Calculated properties

crystal & symmetry & theory & permittivity at 633 nm (ε1) & permittivity at 633 nm (ε2) \\
\hline
Ca3RhGa3Ge2 & P-62m, #189 & r2SCAN & 6.1 & 19 \\
Y4CTe3 & Cmmm, #65 & r2SCAN+rVV10 & 6.6 & 7.6 \\
Sr2LaPt4Sn3 & P-4m2, #115 & r2SCAN & -4.5 & 14 \\
Ba3Pd2Sb3 & Cmcm, #63 & r2SCAN+rVV10 & 7.1 & 12 \\
Y3Pd4Al2 & C2/m, #12 & r2SCAN & -6.7 & 11 \\
UB4 & P4/mbm, #127 & r2SCAN & 1.3 & 18 \\
TiVCo & Amm2, #38 & r2SCAN & 0.29 & 31 \\
Ti5MnIr4 & P4/mmm, #123 & r2SCAN & 14 & 29 \\